Calculated properties

CoFe$_7$ (C2/m) | PBE | shortest distance from Co to its first shell of neighbours: 2.454 Å | longest distance from Co to its first shell of neighbours: 2.462 Å
Co$_4$B$_3$ (C2/c) | PBEsol | shortest distance from Co to its first shell of neighbours: 1.979 Å | longest distance from Co to its first shell of neighbours: 2.223 Å
ordered CoGe$_{0.25}$Si$_{0.75}$ (P2$_1$) | r2SCAN | shortest distance from Co to its first shell of neighbours: 2.261 Å | longest distance from Co to its first shell of neighbours: 2.419 Å
Co$_5$Ru (C2/m) | PBEsol | shortest distance from Co to its first shell of neighbours: 2.415 Å | longest distance from Co to its first shell of neighbours: 2.529 Å
CoZnPt$_2$O$_4$ (P2/m) | PBEsol | shortest distance from Co to its first shell of neighbours: 1.864 Å | longest distance from Co to its first shell of neighbours: 1.897 Å
NiPtCo$_2$ (C2/m) | PBEsol | shortest distance from Co to its first shell of neighbours: 2.439 Å | longest distance from Co to its first shell of neighbours: 2.641 Å
NiCoI$_4$ (C2/m) | rev-vdW-DF2 | shortest distance from Co to its first shell of neighbours: 2.641 Å | longest distance from Co to its first shell of neighbours: 2.668 Å
ordered CoGe$_{0.5}$Si$_{0.5}$ (P2$_1$) | PBEsol | shortest distance from Co to its first shell of neighbours: 2.304 Å | longest distance from Co to its first shell of neighbours: 2.791 Å
CoRu3Si4 (Pm) | PBE | shortest distance from Co to its first shell of neighbours: 2.350 Å | longest distance from Co to its first shell of neighbours: 2.431 Å
NiCoO$_2$ (P2/m) | PBE | shortest distance from Co to its first shell of neighbours: 2.096 Å | longest distance from Co to its first shell of neighbours: 2.127 Å
CoCuLi$_4$O$_4$ (P2/m) | PBE | shortest distance from Co to its first shell of neighbours: 1.897 Å | longest distance from Co to its first shell of neighbours: 1.897 Å
CoFe$_3$B$_4$ (Pm) | PBE | shortest distance from Co to its first shell of neighbours: 2.100 Å | longest distance from Co to its first shell of neighbours: 2.135 Å
Cu$_2$AgCo$_2$ (C2/m) | PBEsol | shortest distance from Co to its first shell of neighbours: 2.461 Å | longest distance from Co to its first shell of neighbours: 2.857 Å
PdCo (C2/m) | PBE | shortest distance from Co to its first shell of neighbours: 2.463 Å | longest distance from Co to its first shell of neighbours: 2.970 Å
Co$_7$Rh (C2/m) | PBEsol | shortest distance from Co to its first shell of neighbours: 2.411 Å | longest distance from Co to its first shell of neighbours: 2.573 Å
CuCoTe$_3$ (C2/m) | rev-vdW-DF2 | shortest distance from Co to its first shell of neighbours: 2.351 Å | longest distance from Co to its first shell of neighbours: 2.579 Å
NiPtCo$_2$Si$_4$ (Pm) | PBEsol | shortest distance from Co to its first shell of neighbours: 2.226 Å | longest distance from Co to its first shell of neighbours: 2.812 Å
NiCoGeSi (P2$_1$) | PBEsol | shortest distance from Co to its first shell of neighbours: 2.300 Å | longest distance from Co to its first shell of neighbours: 2.840 Å